First-principles data

- Y₆ZnSiN₈ in Pm: MACE-MPA-0+D3(BJ) (machine-learned potential) lowest optical phonon at the zone centre (negative if imaginary) -166.3 cm⁻¹
- Al₃Y₅O₁₂ in P-1: MACE-MPA-0 (machine-learned potential) lowest optical phonon at the zone centre (negative if imaginary) 107.1 cm⁻¹
- ZnCdSe₂ in P6₃mc: DFT-PBEsol lowest optical phonon at the zone centre (negative if imaginary) 29.72 cm⁻¹
- InSbSe₂Te in R3m, -1% biaxial strain in the (0001) plane: MACE-MPA-0+D3(BJ) (machine-learned potential) lowest optical phonon at the zone centre (negative if imaginary) 43.93 cm⁻¹
- GaAlP2 in P3m1: DFT-PBEsol lowest optical phonon at the zone centre (negative if imaginary) 85.77 cm⁻¹, mean electronic relative permittivity 9.447, long-wavelength refractive index (mean over directions) 3.074
- Mo2S3Te in P3m1, -1.5% uniaxial strain along [0001]: PET-OMat-S+D3(BJ) (machine-learned potential) lowest optical phonon at the zone centre (negative if imaginary) 33.13 cm⁻¹
- MoSTe in R3m, -1.5% biaxial strain in the (0001) plane: PBE+D3(BJ) lowest optical phonon at the zone centre (negative if imaginary) 162.3 cm⁻¹
- trigonal Se in P3₁21, +3% biaxial strain in the (0001) plane: rVV10 lowest optical phonon at the zone centre (negative if imaginary) 105.7 cm⁻¹